DFT results

Q: What does DFT (PBEsol) give for the (11-20) surface of MnPdTe2 (space group P-3m1) (6.2 Å film)?
A: The WF is 4.70 eV.

Task: estimate the PBE+D3(BJ) result for a neutral molybdenum vacancy defect (next to 3 S and 3 Se) in ordered MoS1.5Se0.5 (space group P-3m1, trigonal) (periodic cell with 36 atoms).
Answer: mean radial displacement of the defect's first coordination shell (positive outward) -0.011 Å and maximum change in position of a host atom 0.173 Å